B2 TiAl | r2SCAN | mean atomic volume: 16 Å³/atom